adsorbate-free Si(001)-2×1 with one Ga atom on the nearest crystallographically similar top site not bonded to the site, reaction PH3(g) → PH2* + H* (dissociative adsorption) at the two atoms of one dimer (bare Si and bare Si), 2.36 nm² supercell
functional: RPBE//r²SCAN+rVV10
remark: r2SCAN+rVV10 missed its lab check on barriers
TS energy vs. separated reactants: 0.02 eV
reverse activation energy: 1.78 eV

bare TiN(100), reaction [C5H4N]* + Ru(PhEt)(Et-chd) → [C5H4N]Ru(PhEt)* + Et-chd (Ru(PhEt)(Et-chd) = (1-ethyl-1,4-cyclohexadiene)(ethylbenzene)ruthenium) at a full inhibitor layer of pyridine (bound by pyridine → C5H4N* + ½ H2; 4.5 per nm²), 1.78 nm² cell
functional: r²SCAN+rVV10
remark: not checked against measurements; from a constrained structure, not a true saddle
apparent activation energy relative to the separated reactants: 5.53 eV